- InGaZnO4 (amorphous), Zn atom (bonded to 4 O; 2.70 Å from the defect) at interstitial H (charge -1; as H on metal; nearest metals Zn at 1.7 Å, In at 1.9 Å, Zn at 2.7 Å, In at 2.9 Å and Ga at 3.3 Å): r2SCAN meta-GGA (remark: not checked against measurements; a learned potential made the glass; usually not the lowest form at this charge; includes a lasting rearrangement of the glass; without the cell's charged background, about 0.2 eV higher per unit of positive charge; with the core hole its sign may differ) initial-state ΔBE(Zn 1s) vs. the Zn mean in the defect-free film 0.31 eV, initial-state Zn 1s core-level shift (CLS) from the same atom's binding energy in the pristine structure -0.15 eV